Calculated properties

harmonic transition-state theory on RPBE//rev-vdW-DF2 predicts that the dissociation of adsorbed HF into adsorbed F and H atoms on the Si-terminated (021) surface of C49-TiSi₂ (lattice constants a < c < b) has a log10(k_f/s⁻¹) at 200 °C of 10.3, a log10(k_f/s⁻¹) at 300 °C of 10.5, a log10(k_f/s⁻¹) at 400 °C of 10.6, a base-10 logarithm of the per-site reverse rate constant in s⁻¹ at 300 °C and unit coverages of 0.9 and a log10 γ at 300 °C, γ = reaction probability per gas-surface collision of -3.0.
ωB97M-V//ωB97X-D3(BJ) predicts that the gas-phase dissociation SiF(OMe)3⁺ → Si(OMe)3 + F⁺ (remark: not checked against measurements) has a ΔE of dissociation at 0 K of 14.52 eV.
PBEsol gives the band of the Ge-B stretch of BH2 bonded to two Ge (mixed with the skeletal bend at Ge bonded to B, Ge and two Si; the lower in wavenumber of 2 such; one mode per cell) at the reacting site after the step BH3(g) → BH2* + H* (at the two atoms of one dimer (bare Ge and bare Ge)) on adsorbate-free Si(001)-(2x1) (2.4 nm² cell) (remark: not checked against measurements; the product may have lower forms; rough, from few k-points) an IR intensity per cell summed over both in-plane directions of 17 km/mol.
HSE06-D3(BJ)//r2SCAN+rVV10 with a ωB97M-V cluster correction predicts that the etch step (*CH2)(*O)2SiF + HF(g) + NH3(g) → (*CH2)(*O)SiF2 + *OH + NH3(g) (HF breaking the Si-O back bond, with NH3 as the proton's relay; CH2 in place of one of the site's O neighbours) on (101) surface of α-cristobalite SiO₂ with a single-silanol density of 4.9 nm⁻² (1.63 nm² cell) (remark: not checked against measurements) has an overall reaction energy (isolated reactants to isolated products) of 0.22 eV and an energy change on forming the adsorbed products from the separated reactants of -0.36 eV.